First-principles data

* AgTlVF<sub>6</sub> [F-43m, #216], neutral Tl vacancy, 36-atom supercell, referenced to the pure elements: DFT (PBEsol) E<sub>f</sub> 0.93 eV
* GaAlSe<sub>3</sub>, neutral Al vacancy in a sheet, 60-atom host supercell: hybrid DFT (HSE06) (remark: doubtful) E<sub>vac</sub> − E<sub>CBM</sub> 5.94 eV